## the reaction AlH2(Cp)* → AlH2* + (Cp)* on Al/Cu-terminated θ-CuAl2(101)
r2SCAN+rVV10//rev-vdW-DF2 results
remark: this method puts whole depositions too far uphill
energy change of the surface reaction, each species adsorbed on its own: 0.07 eV

## Rh(CH2CHCH2)3* + O* -> Rh(CH2CHCH2)2* + CH2CH(CH2)O* on Rh (100)
r2SCAN+rVV10//rev-vdW-DF2 results
remark: this method puts whole depositions too far uphill; a bond is so stretched that an adsorbate may be little more than its pieces
energy change of the surface reaction, each species adsorbed on its own: -0.15 eV

## the reaction Ir(hfac)(CO)2* + H* → Ir(CO)2* + Hhfac* on Ir(211), Hhfac: hexafluoroacetylacetone (enol), hfac: hexafluoroacetylacetonate
r2SCAN+rVV10//rev-vdW-DF2 results
remark: this method puts whole depositions too far uphill
energy change of the surface reaction, each species adsorbed on its own: -0.37 eV

## the reaction Al(CH3CH(CH2)CH3)2(CH2CHCH2)* → Al(CH3CH(CH2)CH3)2* + CH2CHCH2* on Al-terminated Ni2Al3(10-11)
rev-vdW-DF2 results
remark: this method puts whole depositions too far uphill
energy change of the surface reaction, each species adsorbed on its own: -0.53 eV

## Ni(CH3C(CH2)CH3)* → Ni* + CH3C(CH2)CH3* on the Al-terminated NiAl(100) surface
r2SCAN+rVV10//rev-vdW-DF2 results
remark: this method puts whole depositions too far uphill
energy change of the surface reaction, each species adsorbed on its own: 0.21 eV

## CCHC(CC)CC(ads) → CCHCCC(ads) + C2(ads) on mixed-terminated (Al/Ru) RuAl(110)
r2SCAN+rVV10//rev-vdW-DF2 results
remark: not checked against measurements; the slab's lower magnetic state isn't used
energy change of the surface reaction, each species adsorbed on its own: 0.26 eV

## the reaction Pt(CH2CHCH2)* + O* → Pt(CH2CHCH)* + OH* on Pt(111)
RPBE//rev-vdW-DF2 results
remark: this method puts whole depositions too far uphill
energy change of the surface reaction, each species adsorbed on its own: 0.47 eV

## amorphous SiO2 with a free OH density of 1.4 nm⁻², etch step (*O)2SiF2 + HF(g) + H2O(g) → (*O)SiF3 + *OH + H2O(g) (HF breaking the Si-O back bond, with H2O as the proton's relay; once the site has reacted with 1 HF), at the Si that starts bonded to F at 1.58, F at 1.58, O at 1.59 and O at 1.61 Å, whose 1.61 Å bond breaks, 1.45 nm² cell
RPBE//r2SCAN+rVV10 results
remark: not checked against measurements; one patch of a glass that a learned potential made; one site of one small amorphous model; other bonds change too; the surface is metastable, as it has a lower form
E_rxn (non-interacting products minus non-interacting reactants): -0.67 eV
desorption energy of the gas-phase product: 0.13 eV

## reaction tmm* → CH2C(CH)CH2* + H* on Al/Cu-terminated η2-CuAl(001) (axes b < c < a), tmm: trimethylenemethane
r2SCAN+rVV10//rev-vdW-DF2 results
remark: not checked against measurements
energy change of the surface reaction, each species adsorbed on its own: 1.00 eV

## NH2/NH-terminated β-Si3N4(10-10) (4.5 NH2/nm², 4.5 NH/nm²), etch step (*N)2SiF2 + HCl(g) → (*N)SiClF2 + *NH (HCl breaking the Si-N back bond; once the site has reacted with 1 HF), 1.32 nm² cell
r2SCAN+rVV10 results
remark: not checked against measurements
E_rxn (product minus isolated reactants): -0.43 eV